First-principles data

When CaScCu2Pb2 in P-3m1 (+1.5% biaxial strain in the (0001) plane) is calculated with LDA, the mean density of states in a window of roughly ±0.2 eV centred on E_F is 0.454 states/eV per atom and the average in-plane stress (σ_xx + σ_yy)/2 (tensile > 0) is 2.267 GPa.